rhombohedral Ga₂Al₅As₇ in No. 160 by DFT-r2SCAN => harmonic mean of the directional hole effective masses 0.249 m0
trigonal Sr₃Ti₂ZrO₉ in No. 164 by DFT-PBEsol => harmonic mean of the directional hole effective masses 1.175 m0, arithmetic mean of the Voigt and Reuss shear moduli 104.6 GPa, modulus of elasticity (Hill average) 262.0 GPa, elastic tensor component C11 312.4 GPa, elastic tensor component C12 107.2 GPa
monoclinic ordered Mg₀.₂₅Zn₀.₇₅Se₀.₂₅S₀.₂₅Te₀.₅ in No. 6 by DFT-PBEsol => harmonic mean of the directional hole effective masses 0.262 m0, arithmetic mean of the Voigt and Reuss shear moduli 22.19 GPa, modulus of elasticity (Hill average) 58.46 GPa, νH 0.317, aggregate compressional wave velocity VP 4.141 km/s
monoclinic InAl₂GaBAs₅ in No. 8 by DFT-PBEsol => harmonic mean of the directional hole effective masses 0.153 m0, arithmetic mean of the Voigt and Reuss shear moduli 42.74 GPa, modulus of elasticity (Hill average) 107.5 GPa, highest phonon frequency at q = 0 for the cell used in the calculation 587.5 cm^-1, ΔH_mix relative to InAl₂B₂As₅ (Imm2) and InAl₂Ga₂As₅ (Imm2) 15.50 meV atom⁻¹, νH 0.258
trigonal MgCd₃Hg₂Te₆ in No. 156 by mTASK => harmonic mean of the directional hole effective masses 0.213 m0
Mg2V2O7 in C2/m by DFT-r2SCAN => harmonic mean of the directional hole effective masses 2.087 m0
tetragonal BaHN in No. 107 by PBEsol+D3(BJ) => harmonic mean of the directional hole effective masses 0.734 m0
monoclinic Be₂CdSe₃ in No. 9 by OFR2 => harmonic mean of the directional hole effective masses 0.446 m0
orthorhombic ScAl₃Si₂O₁₀ in No. 34 by DFT-PBEsol => harmonic mean of the directional hole effective masses 3.232 m0
triclinic MgCdGe₂BiAs₃ in No. 1 by DFT-r2SCAN (remark: doubtful: the gap is so narrow that the bands may be inverted) => harmonic mean of the directional hole effective masses 0.064 m0
Na3Ta2NbO9 in Cmmm by DFT-r2SCAN (remark: doubtful) => harmonic mean of the directional hole effective masses 1.600 m0
tetragonal HfSnGe₂O₈ in No. 82 by DFT-PBEsol (remark: doubtful) => harmonic mean of the directional hole effective masses 4.632 m0
orthorhombic ordered ZnSe₀.₆Te₀.₄ in No. 44 by DFT-PBEsol => harmonic mean of the directional hole effective masses 0.201 m0, arithmetic mean of the Voigt and Reuss shear moduli 26.66 GPa, modulus of elasticity (Hill average) 69.38 GPa, νH 0.301, aggregate compressional wave velocity VP 4.107 km/s
trigonal MgCd₅S₃Se₃ in No. 156 by DFT-PBEsol => harmonic mean of the directional hole effective masses 0.284 m0, arithmetic mean of the Voigt and Reuss shear moduli 15.97 GPa, modulus of elasticity (Hill average) 43.68 GPa, elastic tensor component C11 77.84 GPa, elastic tensor component C12 46.81 GPa
trigonal LaPtAsO₆ in No. 149 by vdW-DF-cx => harmonic mean of the directional hole effective masses 2.293 m0
AuCuGa2Se4 in I-42m by HISS => harmonic mean of the directional hole effective masses 0.237 m0